Calculated properties

At the VASP (mBJ) level, lonsdaleite-structure carbon 10 microns thick with 1 × 10¹⁶ dopants per cm³ (remark: an upper limit) shows a log10 of the tunneling current density at breakdown of -20 A/cm².